Simulation summary

According to DFT (PBEsol), tetragonal CrNbCN (P4/mmm, no. 123) (+0.8% biaxial strain in the (001) plane) has an a-axis lattice constant of 3.100 Å, a c of 4.179 Å, a theoretical density of 7.068 g/cc, a mean nearest-neighbor separation of 2.089 Å, a shortest C nearest-neighbour distance of 2.089 Å and a largest C–ligand distance in the first coordination shell of 2.192 Å.
At the HSE06 hybrid DFT level, tetragonal NaMnAsO₄ (I4̄, no. 82) (spins up-up-down) shows a calculated bandgap of 3.43 eV.
At the MACE-MPA-0 (machine-learned potential) level, tetragonal Ca₃Hf₂Te₇ (I4/mmm, no. 139) (remark: without LO-TO splitting) shows a highest optical phonon frequency at Γ of 186 cm-1.
At the r2SCAN meta-GGA level, hexagonal LuCu₂Al₃ (P6/mmm, no. 191) shows an average volume per atom of 16.0 Å³/atom.
At the DFT-LDA level, fcc Xe (Fm-3m) shows a hole conductivity effective mass (directional harmonic mean) of 1.421 m₀.
According to DFT (PBEsol), monoclinic Ga₆As₃P₂Sb (Cm, no. 8) (+2% uniaxial strain along [001]) has an average volume per atom of 23.1 Å³/atom.
According to DFT (PBEsol), orthorhombic Li₃PSe₄ (lithium tetraselenophosphate) (Pmn2₁, no. 31) (-1.6% biaxial strain in the (010) plane) has an energy relative to the unstrained structure of 1.246 meV atom⁻¹ and a mean in-plane normal stress in the tension-positive convention of -0.549 GPa.
According to rSCAN, monoclinic Sr₂HfRuO₆ (C2/m, no. 12) (at 10 GPa) has a magnetic moment per atom of 0.20 Bohr magnetons per atom.
According to DFT (PBEsol), CdBH5 (C2/c) (-1% biaxial strain in the (001) plane) has an average volume per atom of 9.4 Å³/atom.
At the DFT (PBEsol) level, In3AsS3 (P21/m) shows a theoretical density of 5.368 g/cc, a mean nearest-neighbor separation of 2.592 Å, an a-axis lattice constant of 7.871 Å, a unit cell dimension b of 3.803 Å, a c of 10.66 Å and a β angle of the conventional unit cell of 91.26 °.
At the r2SCAN+SOC level, hexagonal Sc₃Zr₃VBi₂ (P6̄2m, no. 189) shows an enthalpy of formation of -0.29 eV per atom.
According to DFT (PBEsol), half-Heusler HfPtPb (F-43m) (remark: doubtful: two programs disagree under PBEsol) has a calculated minimum direct band gap of 0.925 eV.
At the TASK level, orthorhombic Al₄BPAs₄ (Imm2, no. 44) shows a conduction-band effective mass of 0.33 m₀.
According to BEEF-vdW, orthorhombic MnFeCo₂₀Pt₂ (Amm2, no. 38) (remark: doubtful: it includes the strain energy of another functional's geometry) has an enthalpy of formation of 0.05 eV per atom.
At the r2SCAN+SOC level, tetragonal FeAlGe (I4mm, no. 107) shows a magnetic moment per atom of 0.33 Bohr magnetons per atom.
At the MS2 level, a free-standing 2D crystal of HfZrTi₂Se₈ (+1% uniaxial strain in its plane, at right angles to a shortest lattice vector) shows a calculated bandgap of 0.21 eV.
At the MACE-MPA-0 (machine-learned potential) level, monoclinic Ca₂Nb₂O₇ (calcium pyroniobate) (C2/m, no. 12) (+1% biaxial strain in the (001) plane) shows an energy relative to the unstrained structure of 0.944 meV atom⁻¹ and a mean in-plane normal stress in the tension-positive convention of 0.894 GPa.
At the r2SCAN meta-GGA level, monoclinic AlGaIn₆N₆As₂ (Cm, no. 8) shows an average volume per atom of 16.8 Å³/atom.
At the DFT (PBEsol) level, cubic La₃Cu₄Sn₄ (I4̄3m, no. 217) shows a DOS within ~0.4 eV of EF of 0.622 states/eV per atom.
According to DFT (PBEsol), C15b MgCu₄Sn (-2.25% uniaxial strain along [001]) has a DOS within ~0.2 eV of EF of 0.151 states/eV per atom, an energy relative to the unstrained structure of 3.274 meV atom⁻¹ and a tension-positive uniaxial stress of -3.181 GPa.
At the BEEF-vdW level, YNiSe3 (Pnma) shows a DOS within ~0.4 eV of EF of 0.384 states/eV per atom.
At the SevenNet-0 (machine-learned potential) level, NaCuNiSe2 (Cm) shows an average volume per atom of 19.3 Å³/atom.
At the r2SCAN+D3(BJ) level, α-tin monoxide (-2.4% uniaxial strain along [110]) shows an average lateral strain of 0.393 %.
At the MACE-MPA-0 (machine-learned potential) level, YZrFeGe2 (C2/m) shows a Voigt–Reuss–Hill shear modulus of 63.21 GPa, a Hill Young's modulus EH of 158.1 GPa, a Voigt-Reuss-Hill Poisson ratio ν_VRH of 0.251, a vL (polycrystal) of 5.268 km/s, a transverse sound velocity vt of the polycrystalline aggregate of 3.039 km/s and a Debye temperature (elastic) of 379.8 K.